| Crystal | System | Method | Remark | Reaction energy of the ligand's uptake [eV] |
|---|---|---|---|---|
| a-AlF3 | reaction Al(NH3)* + NH3(g) → Al(NH3)2* at a top Al atom (originally bonded to 5 F), surface unit cell of 1.39 nm² | ωB97M-V//r2SCAN+rVV10 | not checked against measurements; a state may be metastable; one site of one small amorphous model | -1.06 |
| NiCl2(10-14) surface | reaction Ni(NH2)* + Cl* + NH3(g) → Ni(NH2)2* + HCl(g) at a top Ni atom (originally bonded to 5 Cl), surface unit cell of 1.44 nm² | HSE06-D3(BJ)//r2SCAN+rVV10 | not checked against measurements | 0.88 |
| GaN(0001) with 3 F per 4 outermost Ga atoms | reaction Ga* + F* + SiH4(g) → GaH* + SiH3F(g) at a top Ga atom (originally bonded to 3 N and 3 F), surface unit cell of 1.40 nm² | rev-vdW-DF2//r2SCAN+rVV10 | not checked against measurements; the polar slab has an unscreened field | -0.26 |
| HfF4(-111) surface | reaction HfCl2* + F* + SiCl4(g) → HfCl3* + SiFCl3(g) at a top Hf atom (originally bonded to 6 F), surface unit cell of 1.78 nm² | ωB97M-V//r2SCAN+rVV10 | not checked against measurements; a state may be metastable | 0.03 |